DFT-LDA gives Al2NiCo (P4/mmm) (biaxially strained by +1.2% in the (100) plane) a lowest optical phonon at the zone centre (negative if imaginary) of 185.4 cm⁻¹.